Computed values

With harmonic transition-state theory on optB88-vdW//rev-vdW-DF2, we obtain for the H-transfer step from adsorbed CH3NCH to the Mo(321) surface, CH3NCH* → CH3NC* + H* (remark: the same calculation in rev-vdW-DF2 missed its lab check on barriers) a log10 of the forward rate coefficient in s⁻¹ at 200 °C of 8.7, a log10 of the forward rate coefficient in s⁻¹ at 300 °C of 9.5, a log10 of the forward rate coefficient in s⁻¹ at 400 °C of 10.1 and a base-10 logarithm of the per-site reverse rate constant in s⁻¹ at 300 °C and unit coverages of 4.4.
With harmonic transition-state theory on r2SCAN+rVV10//rev-vdW-DF2, we obtain for Al(CH2CHCH2)(C2H5)(ads) → Al(CH2CHCH2)(ads) + C2H5(ads) on mixed-terminated (Al/Ir) IrAl(110) (remark: the same calculation in rev-vdW-DF2 missed its lab check on barriers) a log10 of the forward rate coefficient in s⁻¹ at 200 °C of 1.6, a log10 of the forward rate coefficient in s⁻¹ at 300 °C of 3.5, a log10 of the forward rate coefficient in s⁻¹ at 400 °C of 4.8 and a base-10 logarithm of the per-site reverse rate constant in s⁻¹ at 300 °C and unit coverages of 7.4.
With harmonic transition-state theory on rev-vdW-DF2, we obtain for the reaction SiF* → F* + Si* on Si-terminated C54-TiSi2(111) precovered with 8.8 Si per nm² (1.36 nm² cell) (remark: this method missed its lab check on clean surfaces' barriers) a log10 of the forward rate coefficient in s⁻¹ at 200 °C of 2.1, a log10 of the forward rate coefficient in s⁻¹ at 300 °C of 4.0, a log10 of the forward rate coefficient in s⁻¹ at 400 °C of 5.3 and a base-10 logarithm of the per-site reverse rate constant in s⁻¹ at 300 °C and unit coverages of 4.7.
With harmonic transition-state theory on rev-vdW-DF2, we obtain for the H-transfer step from adsorbed CHCHCHCHCH to the Ir(111) surface, CHCHCHCHCH* → CHCHCHCHC* + H* (remark: this method missed its lab check on barriers) a log10 of the forward rate coefficient in s⁻¹ at 200 °C of 10.5, a log10 of the forward rate coefficient in s⁻¹ at 300 °C of 11.0, a log10 of the forward rate coefficient in s⁻¹ at 400 °C of 11.3 and a base-10 logarithm of the per-site reverse rate constant in s⁻¹ at 300 °C and unit coverages of 7.7.
Calculations on the H-transfer step from adsorbed CH3NHCHCH2 to the Rh(111) surface, CH3NHCHCH2* → CH3NHCCH2* + H* with harmonic transition-state theory on optB88-vdW//rev-vdW-DF2 (remark: the same calculation in rev-vdW-DF2 missed its lab check on barriers) yield a log10 of the forward rate coefficient in s⁻¹ at 200 °C of 6.9, a log10 of the forward rate coefficient in s⁻¹ at 300 °C of 8.0, a log10 of the forward rate coefficient in s⁻¹ at 400 °C of 8.7, a base-10 logarithm of the per-site reverse rate constant in s⁻¹ at 300 °C and unit coverages of 7.7 and a log10 of the reactive sticking probability at 300 °C of 0.0.
Calculations on AlH(CH3)2Br* → AlH(CH3)2* + Br* on the Al-terminated Al3Ti(110) surface with harmonic transition-state theory on optB88-vdW//rev-vdW-DF2 (remark: the same calculation in rev-vdW-DF2 missed its lab check on barriers) yield a log10 of the forward rate coefficient in s⁻¹ at 200 °C of 10.8, a log10 of the forward rate coefficient in s⁻¹ at 300 °C of 11.2, a log10 of the forward rate coefficient in s⁻¹ at 400 °C of 11.4 and a base-10 logarithm of the per-site reverse rate constant in s⁻¹ at 300 °C and unit coverages of 11.2.
With harmonic transition-state theory on optB88-vdW//rev-vdW-DF2, we obtain for the reaction SiC* → C* + Si* on Si-terminated NiSi2(111) (remark: the same calculation in rev-vdW-DF2 missed its lab check on barriers; the surface itself rearranges) a log10 of the forward rate coefficient in s⁻¹ at 200 °C of 3.0, a log10 of the forward rate coefficient in s⁻¹ at 300 °C of 4.7, a log10 of the forward rate coefficient in s⁻¹ at 400 °C of 5.9 and a base-10 logarithm of the per-site reverse rate constant in s⁻¹ at 300 °C and unit coverages of 5.8.
Calculations on the reaction Ti(NH2)F3* → TiF3* + NH2* on N/Ti-terminated TiN(100) with harmonic transition-state theory on RPBE//rev-vdW-DF2 yield a log10 of the forward rate coefficient in s⁻¹ at 200 °C of -4.7, a log10 of the forward rate coefficient in s⁻¹ at 300 °C of -1.4, a log10 of the forward rate coefficient in s⁻¹ at 400 °C of 0.9 and a base-10 logarithm of the per-site reverse rate constant in s⁻¹ at 300 °C and unit coverages of 10.3.
Calculations on the reaction HF* + O* → OH* + F* on Si-terminated tetragonal WSi2(112) with harmonic transition-state theory on r2SCAN+rVV10//rev-vdW-DF2 (remark: the same calculation in rev-vdW-DF2 missed its lab check on barriers; the surface itself rearranges; a lower minimum lies just before the saddle; the saddle is mainly another motion than the bond's breaking) yield a log10 of the site-normalized forward rate constant in s⁻¹ at unit coverages, 200 °C of 13.0, a log10 of the site-normalized forward rate constant in s⁻¹ at unit coverages, 300 °C of 12.8 and a log10 of the site-normalized forward rate constant in s⁻¹ at unit coverages, 400 °C of 12.6.
Calculations on the H-transfer step from adsorbed CH3C(C)CHC(CH2)CH3 to the Ru(0001) surface, CH3C(C)CHC(CH2)CH3* → CH3C(C)CHC(CH)CH3* + H* with harmonic transition-state theory on rev-vdW-DF2 (remark: this method missed its lab check on barriers) yield a log10 of the forward rate coefficient in s⁻¹ at 200 °C of 10.9, a log10 of the forward rate coefficient in s⁻¹ at 300 °C of 11.3, a log10 of the forward rate coefficient in s⁻¹ at 400 °C of 11.6 and a base-10 logarithm of the per-site reverse rate constant in s⁻¹ at 300 °C and unit coverages of 5.8.
With harmonic transition-state theory on RPBE//rev-vdW-DF2, we obtain for the reaction AlH3Cl* → AlH2Cl* + H* on Cu(111) a log10 of the forward rate coefficient in s⁻¹ at 200 °C of 12.1, a log10 of the forward rate coefficient in s⁻¹ at 300 °C of 12.2, a log10 of the forward rate coefficient in s⁻¹ at 400 °C of 12.3 and a base-10 logarithm of the per-site reverse rate constant in s⁻¹ at 300 °C and unit coverages of 11.6.
Calculations on the reaction Ru(acac)2(CO)* → Ru(acac)2* + CO* on Ru/Si-terminated CsCl-type RuSi(110) (acac: acetylacetonate) with harmonic transition-state theory on rev-vdW-DF2 (remark: this method missed its lab check on barriers) yield a log10 of the forward rate coefficient in s⁻¹ at 200 °C of 2.4, a log10 of the forward rate coefficient in s⁻¹ at 300 °C of 4.4, a log10 of the forward rate coefficient in s⁻¹ at 400 °C of 5.7 and a base-10 logarithm of the per-site reverse rate constant in s⁻¹ at 300 °C and unit coverages of 1.9.
With harmonic transition-state theory on rev-vdW-DF2, we obtain for SiClF* → SiCl* + F* on the Si-terminated CoSi2(111) surface (remark: this method missed its lab check on barriers) a log10 of the forward rate coefficient in s⁻¹ at 200 °C of 3.1, a log10 of the forward rate coefficient in s⁻¹ at 300 °C of 4.8, a log10 of the forward rate coefficient in s⁻¹ at 400 °C of 6.0 and a base-10 logarithm of the per-site reverse rate constant in s⁻¹ at 300 °C and unit coverages of 6.6.
With harmonic transition-state theory on RPBE//rev-vdW-DF2, we obtain for the reaction NiCp(NO)* → Ni(cyclo[CCHCHCHCH])(NO)* + H* on Al/Ni-terminated NiAl(110) a log10 of the forward rate coefficient in s⁻¹ at 200 °C of -5.6, a log10 of the forward rate coefficient in s⁻¹ at 300 °C of -2.4, a log10 of the forward rate coefficient in s⁻¹ at 400 °C of -0.2, a base-10 logarithm of the per-site reverse rate constant in s⁻¹ at 300 °C and unit coverages of 4.7 and a log10 of the reactive sticking probability at 300 °C of -15.3.
With harmonic transition-state theory on r2SCAN+rVV10//rev-vdW-DF2, we obtain for the reaction Mo(NH)Br3* → Mo(NH)Br2* + Br* on Mo/N-terminated β-Mo2N(001) (remark: the same calculation in rev-vdW-DF2 missed its lab check on barriers; the program warned about an electronic state) a log10 of the forward rate coefficient in s⁻¹ at 200 °C of 10.3, a log10 of the forward rate coefficient in s⁻¹ at 300 °C of 10.7, a log10 of the forward rate coefficient in s⁻¹ at 400 °C of 11.0 and a base-10 logarithm of the per-site reverse rate constant in s⁻¹ at 300 °C and unit coverages of 9.4.
With harmonic transition-state theory on rev-vdW-DF2, we obtain for HN(CH3)2_ad → N(CH3)2_ad + H_ad on Al-terminated γ-TiAl (110) (remark: this method missed its lab check on barriers) a log10 of the forward rate coefficient in s⁻¹ at 200 °C of 4.4, a log10 of the forward rate coefficient in s⁻¹ at 300 °C of 5.9, a log10 of the forward rate coefficient in s⁻¹ at 400 °C of 7.1, a base-10 logarithm of the per-site reverse rate constant in s⁻¹ at 300 °C and unit coverages of 1.8 and a log10 of the reactive sticking probability at 300 °C of -1.5.
Calculations on the reaction SiBr3* → SiBr2* + Br* on Si-terminated hexagonal MoSi2(10-11) with harmonic transition-state theory on RPBE//rev-vdW-DF2 (remark: the surface itself rearranges) yield a log10 of the forward rate coefficient in s⁻¹ at 200 °C of 11.8, a log10 of the forward rate coefficient in s⁻¹ at 300 °C of 12.0, a log10 of the forward rate coefficient in s⁻¹ at 400 °C of 12.1 and a base-10 logarithm of the per-site reverse rate constant in s⁻¹ at 300 °C and unit coverages of 4.3.
With harmonic transition-state theory on rev-vdW-DF2, we obtain for the reaction N2* → 2 N* on Hf/N-terminated HfN(100) (remark: this method missed its lab check on barriers; the program warned about an electronic state; a much lower path may exist; an earlier saddle may be higher) a log10 of the forward rate coefficient in s⁻¹ at 200 °C of -15.9, a log10 of the forward rate coefficient in s⁻¹ at 300 °C of -11.2, a log10 of the forward rate coefficient in s⁻¹ at 400 °C of -7.9, a base-10 logarithm of the per-site reverse rate constant in s⁻¹ at 300 °C and unit coverages of 3.0 and a log10 of the reactive sticking probability at 300 °C of -20.4.
With harmonic transition-state theory on rev-vdW-DF2, we obtain for the surface reaction SiFI* → SiI* + F* on the Si-terminated MnP-type RhSi(011) surface (axes b < a < c) (remark: this method missed its lab check on barriers) a log10 of the forward rate coefficient in s⁻¹ at 200 °C of 7.0, a log10 of the forward rate coefficient in s⁻¹ at 300 °C of 8.0, a log10 of the forward rate coefficient in s⁻¹ at 400 °C of 8.6 and a base-10 logarithm of the per-site reverse rate constant in s⁻¹ at 300 °C and unit coverages of 8.5.
Calculations on the reaction Pt(MeCp)(CH3)2* → Pt(MeCp)(CH3)* + CH3* on Si-terminated PtSi(011) (axes b < a < c) with harmonic transition-state theory on r2SCAN+rVV10//rev-vdW-DF2 (remark: the same calculation in rev-vdW-DF2 missed its lab check on barriers; the barrier may be far too high, as the path may not begin at the reactant's lowest pose) yield a log10 of the forward rate coefficient in s⁻¹ at 200 °C of 5.1, a log10 of the forward rate coefficient in s⁻¹ at 300 °C of 6.6, a log10 of the forward rate coefficient in s⁻¹ at 400 °C of 7.6 and a base-10 logarithm of the per-site reverse rate constant in s⁻¹ at 300 °C and unit coverages of -5.3.
Calculations on the bond-breaking step that turns adsorbed AlCl2F into adsorbed AlClF plus chlorine adatom on Al/Rh-terminated RhAl(110) with harmonic transition-state theory on rev-vdW-DF2 (remark: this method missed its lab check on barriers; the saddle has no imaginary mode on a rigid slab) yield a log10 of the forward rate coefficient in s⁻¹ at 200 °C of 11.9, a log10 of the forward rate coefficient in s⁻¹ at 300 °C of 12.1, a log10 of the forward rate coefficient in s⁻¹ at 400 °C of 12.3, a base-10 logarithm of the per-site reverse rate constant in s⁻¹ at 300 °C and unit coverages of 10.7 and a log10 of the reactive sticking probability at 300 °C of 0.0.
Calculations on Al–Cl bond cleavage (Al(N(CH3)2)2Cl* → Al(N(CH3)2)2* + Cl*) on the Al/Co termination of CoAl(110) with harmonic transition-state theory on rev-vdW-DF2 (remark: this method missed its lab check on barriers; the barrier may be far too high, as the path may not begin at the reactant's lowest pose) yield a log10 of the forward rate coefficient in s⁻¹ at 200 °C of 10.4, a log10 of the forward rate coefficient in s⁻¹ at 300 °C of 11.0, a log10 of the forward rate coefficient in s⁻¹ at 400 °C of 11.5, a base-10 logarithm of the per-site reverse rate constant in s⁻¹ at 300 °C and unit coverages of 10.4 and a log10 of the reactive sticking probability at 300 °C of 0.0.
With harmonic transition-state theory on rev-vdW-DF2, we obtain for the reaction SiClN(CH3)2* → SiN(CH3)2* + Cl* on Si-terminated IrSi(011) (axes b < a < c) (remark: this method missed its lab check on barriers) a log10 of the forward rate coefficient in s⁻¹ at 200 °C of 5.4, a log10 of the forward rate coefficient in s⁻¹ at 300 °C of 6.6, a log10 of the forward rate coefficient in s⁻¹ at 400 °C of 7.5 and a base-10 logarithm of the per-site reverse rate constant in s⁻¹ at 300 °C and unit coverages of 9.2.
With harmonic transition-state theory on optB88-vdW//rev-vdW-DF2, we obtain for CH2OH(ads) → CH2(ads) + OH(ads) on mixed-terminated (Ni/Si) NiSi(111) (remark: the same calculation in rev-vdW-DF2 missed its lab check on barriers) a log10 of the forward rate coefficient in s⁻¹ at 200 °C of 7.3, a log10 of the forward rate coefficient in s⁻¹ at 300 °C of 8.3, a log10 of the forward rate coefficient in s⁻¹ at 400 °C of 9.0 and a base-10 logarithm of the per-site reverse rate constant in s⁻¹ at 300 °C and unit coverages of -7.1.